1. PtYLiSi (#216): DFT-LDA electron band mass 0.53 m_0
2. Sn6SiC (#156), +1.5% biaxial strain in the (0001) plane: GGA-PBEsol calculated band gap Eg 0.00 eV
3. Zn2CuMg (#123): PET-OMAD-S (machine-learned potential) Hill shear modulus 31.10 GPa, isotropic Young's modulus in the Voigt–Reuss–Hill (VRH) scheme 82.46 GPa, elastic tensor component C11 97.56 GPa, elastic tensor component C12 82.94 GPa, elastic tensor component C13 70.28 GPa, elastic tensor component C33 81.24 GPa
4. CoNi3Cu2 (P3m1): HSEsol calculated band gap Eg 0.00 eV
5. IrLaCaSr2 (#123): AM05 near-Fermi-level density of states (DOS, window half-width ≈ 0.2 eV) 0.727 states/eV per atom
6. CuGeBi (F-43m): GGA-PBEsol formation energy 0.17 eV per atom
7. ZnCaSi (#63): GGA-PBEsol mean atomic volume 20.4 Å^3/atom
8. Hf4PtS6Se4 (P3m1): r2SCAN+D3(BJ) formation energy -1.50 eV per atom
9. W2PtIr (Amm2), on the lattice of W2PtAg: HSE calculated band gap Eg 0.00 eV
10. CuRu2Ti3 (#123): PET-MAD-S 1.6 (machine-learned potential) K0 139 GPa
11. Hf3ZrC4 (P-6m2): r²SCAN near-Fermi-level density of states (DOS, window half-width ≈ 0.2 eV) 0.148 states/eV per atom
12. AlK2H5 (#123): HSE electron band mass 0.49 m_0